DFT results

Crystal & Space group & Case & Method & Remark & Result \\
\hline
extra Y atom in organosilicate glass (SiCOH) with one methyl group to three Si & - & charge +1 e, most stable site in each amorphous cell, cell-averaged & DFT-r2SCAN & the glass is a bond-switching model & Bader charge of Y 2.25 e; net spin moment 0.0 μB \\
alpha-Al2O3 & - & complex formed by yttrium on the aluminum site and an aluminum-site vacancy (Y_Al–V_Al), charge -3, atom: Y with 7 O at 1.98 to 2.84 Å, part of the defect & DFT-r2SCAN & - & Bader charge of Y (ground state) 2.18 e \\
bare bixbyite Y2O3(111) & - & surface Y atom (bonded to 5 O, and to Cl of the adsorbate; 1.3 Å below the adsorbate-free surface's top heavy atom; one of 2 alike) beside intact adsorbed MoO2Cl2, coverage 0.52 per nm² & r²SCAN on r²SCAN+rVV10 geometries & partly dissociated, with a bond stretched by over 18%; at best metastable, as a reacted form is lower & Bader charge of Y (ground state) 2.14 e; Bader charge of Y (with the core hole, counting its charge) 2.45 e; range of the initial-state Y 3d5/2 shifts over the like atoms (highest less lowest) 0.11 eV \\
ZrHfO4 & #7 & complex formed by fluorine on the oxygen site and yttrium on the zirconium site (F_O–Y_Zr), polar orthorhombic phase, Hf and Zr in alternate (001) planes, charge 0, on the O site with 2 Zr at 2.04 to 2.16 Å and 1 Hf at 2.13 Å, atom: Y with 6 O at 2.19 to 2.34 Å and 1 F at 2.20 Å, part of the defect & DFT-r2SCAN & - & Bader charge of Y (ground state) 2.25 e \\
Y on W's site in amorphous W64B20N16 & - & mean over sites & DFT-r2SCAN & a learned potential made the glass & Bader charge of Y 1.55 e; Bader volume of Y 12.4 Å³; magnetic moment of Y 0 μB; distance from Y to its nearest atom 2.25 Å \\
Al3Ru2 & #139 & yttrium on the ruthenium site (Y_Ru) & DFT-r2SCAN & - & Bader charge of Y 1.24 e; magnetic moment of Y 0 μB; relaxation volume 16.0 Å³; shortest Y-Ru distance 2.72 Å; shortest Y-Al distance 2.79 Å \\
an extra Y atom in amorphous sp²-bonded BN & - & charge +1, mean over cells & DFT-r2SCAN & the glass is a bond-switching model & Bader charge of Y (at the transition state of migration) 2.11 e; net spin moment (at the transition state of migration) 0.0 μB; distance from Y to its nearest atom (at the transition state of migration) 2.19 Å; strain energy of the glass (at the transition state of migration) 4.05 eV \\
RhAl & Pm-3m & Y migration by the vacancy mechanism, on Al's site, paired with a vacancy of Al & DFT-r2SCAN & - & Bader charge of Y (in the lowest state) 1.56 e; magnetic moment of Y (in the lowest state) 0 μB; relaxation volume (in the lowest state) 7.2 Å³; shortest Y-Rh distance (in the lowest state) 2.64 Å; shortest Y-Al distance (in the lowest state) 3.03 Å \\